Calculated properties

Co substituting for Si at the coincidence interface of B20 CoSi(001) with bcc Ta(110), substituting for Si 1.6 Å from the interface plane, one antisite atom per 1.15 nm², matched at 6:15 surface cells, rotated by 1°, Ta strained by 2.7% and -3.2%; r²SCAN (remark: not checked against measurements; an idealized interface, with no sites tried inside the Ta; a lower structure may exist; the host has moments that may be an artifact; the interface was relaxed in a higher electronic state); segregation energy from a substitutional site in bulk CoSi (negative if bound) -0.85 eV
Co substituting for Si at the coincidence interface of B20 CoSi(001) with TiN(001), one antisite atom per 0.77 nm², matched at 4:9 surface cells, rotated by 0°, TiN strained by -2.4% and -2.4%; RPBE (remark: not checked against measurements; an idealized interface, with no sites tried inside the TiN; the interface was relaxed in a higher electronic state); segregation energy from a substitutional site in bulk CoSi (negative if bound) (most stable site) -1.06 eV